First-principles data

At the GGA-PBEsol level, Zr3IrGa5(10-10) surface in P-62m (11.5 Å film) shows a work function Φ of 3.66 eV.
According to rev-vdW-DF2, a sheet of HfNbSnS6 in P312 (1 layer) has a work function Φ of 5.96 eV.